DFT (LDA) run on (0001) trigonal Pu2TaRh9 surface [#164], 13.6 Å thick finished: DOS near EF (about ±0.2 eV) = 2.826 states/eV per atom
optPBE-vdW run on (10-10) hexagonal Ti3Mo3Ge2Si surface [#189], 6.0 Å thick finished: E_vac − EF = 4.34 eV
DFT-PBEsol run on (101) tetragonal La5Ag4Sn surface [#123], 14.6 Å thick finished: calculated electronic band gap = 0.00 eV
PET-MAD-S 1.6 (machine-learned potential) run on tetragonal Cu8Se [#139] (remark: without LO-TO splitting) finished: highest phonon wavenumber at q = 0 (without LO–TO splitting) = 208 cm⁻¹